Q: What does r2SCAN+U fit to orders, mean field give for MgVO3 (Cc)?
A: The Curie temperature T_C in the mean-field approximation (energy-mapping method) is 98 K.

Q: What does r2SCAN+U fit to orders give for VNiAc₂O₆ (R-3) (transition: Curie)?
A: The Curie temperature T_C in the mean-field approximation (energy-mapping method) is 98 K, the Weiss temperature θ from a fit to spin-configuration energies is 57 K, the magnon bandwidth from energy mapping is 81 meV and the spin-wave stiffness constant from a fit to the energies of magnetic configurations is 39 meV Å².

Q: What does r2SCAN fit to orders, mean field give for CrLiTe₂ (Fd-3m) (transition: Curie)?
A: The Curie temperature T_C in the mean-field approximation (energy-mapping method) is 309 K.

Q: What does r2SCAN+U+rVV10 fit to orders, mean field give for manganese bromide (MnBr₂) (P-1) (transition: Curie)?
A: The Curie temperature T_C in the mean-field approximation (energy-mapping method) is 81 K.

Q: What does r2SCAN+U fit to orders, mean field give for Co₂Ba₂O₅ (Cc) (transition: Curie)?
A: The Curie temperature T_C in the mean-field approximation (energy-mapping method) is 701 K.

Task: estimate the r2SCAN+U fit to orders result for Al₂Fe₃CoO₈ (C222₁) (transition: Curie).
Answer: Curie temperature T_C in the mean-field approximation (energy-mapping method) 234 K, Weiss temperature θ from a fit to spin-configuration energies -253 K, magnon bandwidth from energy mapping 35 meV and spin-wave stiffness constant from a fit to the energies of magnetic configurations 255 meV Å²

Q: What does r2SCAN+U fit to orders, mean field give for CrSr₂O₄Cl (Pbcm)?
A: The Curie temperature T_C in the mean-field approximation (energy-mapping method) is 3 K.

Task: estimate the r2SCAN+U fit to orders, mean field result for Cr₄Rb₃F₁₂ (R-3m).
Answer: Curie temperature T_C in the mean-field approximation (energy-mapping method) 193 K

Task: estimate the r2SCAN+rVV10 fit to orders, mean field result for manganese tribromide (MnBr₃) (R3) (transition: Curie).
Answer: Curie temperature T_C in the mean-field approximation (energy-mapping method) 130 K

Q: What does r2SCAN+U fit to orders, mean field give for CrSrF₄ (I4/mcm)?
A: The Curie temperature T_C in the mean-field approximation (energy-mapping method) is 8 K.

Q: What does r2SCAN+rVV10 fit to orders, mean field give for Cr₂S₂BrCl (Pmm2)?
A: The Curie temperature T_C in the mean-field approximation (energy-mapping method) is 323 K.

Task: estimate the r2SCAN fit to orders, mean field result for VNbCrO₆ (P4₂nm) (transition: Curie).
Answer: Curie temperature T_C in the mean-field approximation (energy-mapping method) 198 K

Q: What does r2SCAN+U fit to orders, mean field give for CrAlO₃ (R3c) (transition: Curie)?
A: The Curie temperature T_C in the mean-field approximation (energy-mapping method) is 99 K.

Q: What does r2SCAN+U fit to orders, mean field give for Fe₂OF₃ (C2/m) (transition: Curie)?
A: The Curie temperature T_C in the mean-field approximation (energy-mapping method) is 486 K.

Q: What does r2SCAN+U fit to orders, mean field give for FeRb₂F₆ (I4/mmm)?
A: The Curie temperature T_C in the mean-field approximation (energy-mapping method) is 4 K.

Q: What does r2SCAN+U fit to orders give for Cr₅Mn₂O₁₂ (Cc) (transition: Curie)?
A: The Curie temperature T_C in the mean-field approximation (energy-mapping method) is 609 K, the Weiss temperature θ from a fit to spin-configuration energies is 395 K, the magnon bandwidth from energy mapping is 289 meV and the spin-wave stiffness constant from a fit to the energies of magnetic configurations is 74 meV Å².